When an aluminum-for-zinc substitution (Al_Zn) in monoclinic Cs4CdZnPb2 [C2/m, monoclinic] (1 in 4) is calculated with HSE06 hybrid DFT, the substitution energy E_sub is 0.66 eV. We ran r2SCAN meta-GGA on a neutral missing scandium atom (v_Sc) (next to 3 As and 3 Te) in triclinic Sc6GeAs2Te3 [P-1, triclinic] (36-atom cell) and found that its mean radial shift ⟨Δr⟩ of the defect's first neighbours (negative if inward) is 0.020 Å and its maximum host-atom displacement is 0.065 Å. We ran r2SCAN meta-GGA on the (110) cubic Cs2MnCl6 surface [Fm-3m, cubic] (7.2 Å film) and found that its net magnetic moment μ is 0.33 Bohr magnetons per atom. We ran HSE06 hybrid DFT on a neutral missing molybdenum atom (v_Mo) (next to 2 Mo and 6 Nb) in rhombohedral Nb2Mo3 [R-3m, rhombohedral] (35-atom cell) and found that its N(E) within ~0.4 eV of EF is 0.519 states/eV per atom. When a neutral missing boron atom (v_B) (next to 1 As and 3 P) in trigonal B3P2As [P3m1, trigonal] (24-atom cell, from the pure elements) is calculated with DFT (PBEsol), the defect formation energy is 3.19 eV. When a neutral rubidium interstitial (Rb_i) in cubic Rb2LiCdF6 [Fm-3m, cubic] (40-atom cell) is calculated with DFT (PBEsol) (remark: doubtful: the average over energy may be far from the value at the Fermi level itself, and can even change the other way), the N(E) within ~0.4 eV of EF is 0.549 states/eV per atom. When the (10-10) rhombohedral In5Sn surface [R32, rhombohedral] (8.2 Å film) is calculated with HSE06 hybrid DFT (remark: doubtful), the N(E) within ~0.2 eV of EF is 0.399 states/eV per atom. When cubic Mg2Sc6O [Fm-3m, cubic] is calculated with r²SCAN-L, the N(E) within ~0.4 eV of EF is 1.079 states/eV per atom.